- FrLi2As [Pmmn], (010) surface, 14.1 Å film: PET-MAD-S 1.6 (machine-learned potential) specific surface energy 0.39 J m⁻²
- CuBiS2 [Fdd2], (010) surface, 9.7 Å film: DFT-HSE06 (remark: doubtful: the cells may differ in a second way, such as a distortion that only some of them made, so their differences needn't come from the stated change) specific surface energy -0.01 J m⁻²